Simulation summary

monoclinic HfO2 (P21/c), interstitial N, net spin 1 μB at charge 0 and 0 μB at charge -1 / HISS (remark: such values missed their lab check) / lattice relaxation energy in charge state 0, starting from the relaxed structure of charge state -1 1.75 eV / HR factor, q = 0, starting at the q = -1 geometry 59 / effective phonon frequency ħΩ for charge state 0 in the 0/-1 configuration coordinate diagram 26 meV / lattice relaxation energy in charge state -1, starting from the relaxed structure of charge state 0 1.88 eV / HR factor, q = -1, starting at the q = 0 geometry 46 / effective phonon frequency ħΩ for charge state -1 in the 0/-1 configuration coordinate diagram 38 meV